With DFT-PBEsol, we obtain for triclinic SnSiGeO₆ (P1) (+0.8% biaxial strain in the (010) plane) an E_strain of 0.145 meV atom⁻¹ and an average in-plane stress (tensile positive) of 0.424 GPa.

Calculations on Cd2SSe (P3m1) (+1.5% biaxial strain in the (11-20) plane) with MACE-MPA-0+D3(BJ) (machine-learned potential) yield an E_strain of 2.492 meV atom⁻¹ and an average in-plane stress (tensile positive) of 1.006 GPa.

With EAM (force field), we obtain for tetragonal Fe₂Co₅ (I4/mmm) (-1.5% biaxial strain in the (001) plane) an E_strain of 1.557 meV atom⁻¹ and an average in-plane stress (tensile positive) of -1.786 GPa.

With rev-vdW-DF2, we obtain for WMoO6 (Pm) (+2% biaxial strain in the (001) plane) an E_strain of 8.535 meV atom⁻¹ and an average in-plane stress (tensile positive) of 5.291 GPa.

Calculations on orthorhombic PdAuBi₈ (C222) (-3% biaxial strain in the (100) plane, other dimensions held) with PET-OMat-S (machine-learned potential) yield an E_strain of 21.57 meV atom⁻¹ and an average in-plane stress (tensile positive) of -4.319 GPa.

With SevenNet-l3i5 (machine-learned potential), we obtain for Mg2CdZnO4 (P4/mmm) (-3% biaxial strain in the (001) plane) an E_strain of 17.34 meV atom⁻¹ and an average in-plane stress (tensile positive) of -9.011 GPa.

With MACE-MPA-0 (machine-learned potential), we obtain for rhombohedral Zr₄C₃N (R-3m) (-1.6% biaxial strain in the (10-10) plane) an E_strain of 12.52 meV atom⁻¹ and an average in-plane stress (tensile positive) of -9.845 GPa.

With SevenNet-0 (machine-learned potential), we obtain for trigonal Pb₃S₂Se (P-3m1) (-0.75% uniaxial strain along [0001]) an E_strain of 0.171 meV atom⁻¹ and a uniaxial stress (tension positive) of -0.258 GPa.

Calculations on tetragonal PtS (-3% biaxial strain in the (100) plane) with rev-vdW-DF2 yield an E_strain of 33.91 meV atom⁻¹ and an average in-plane stress (tensile positive) of -10.04 GPa.

With MACE-MPA-0 (machine-learned potential), we obtain for T′-La₂CuO₄ (+2.25% shear strain between [100] and [001]) an E_strain of 0.823 meV atom⁻¹ and a τ of 0.798 GPa.

Calculations on monoclinic CoNiGeSi (P2₁) (+1.6% biaxial strain in the (001) plane, other dimensions held) with SevenNet-l3i5 (machine-learned potential) yield an E_strain of 6.732 meV atom⁻¹ and an average in-plane stress (tensile positive) of 5.311 GPa.

Calculations on elpasolite Cs₂LiYCl₆ (+2% uniaxial strain along [110]) with PET-MAD-S 1.6 (machine-learned potential) yield an E_strain of 1.074 meV atom⁻¹ and a uniaxial stress (tension positive) of 0.586 GPa.

Calculations on rutile SnO₂ (+2.4% biaxial strain in the (110) plane, other dimensions held) with r2SCAN+D3(BJ) yield an E_strain of 23.68 meV atom⁻¹ and an average in-plane stress (tensile positive) of 12.37 GPa.

Calculations on monoclinic Ni₂PAsS₂ (P2₁) (+2% biaxial strain in the (001) plane) with PET-OMat-S (machine-learned potential) yield an E_strain of 7.367 meV atom⁻¹ and an average in-plane stress (tensile positive) of 3.844 GPa.

Calculations on cubic RuGe (Pm-3m) (+2.4% uniaxial strain along [001]) with DFT-PBEsol yield an E_strain of 8.436 meV atom⁻¹ and a uniaxial stress (tension positive) of 8.378 GPa.

Calculations on hexagonal SiGe (P-6m2) (-1.5% biaxial strain in the (10-10) plane, other dimensions held) with Tersoff (force field) yield an E_strain of 6.567 meV atom⁻¹ and an average in-plane stress (tensile positive) of -3.403 GPa.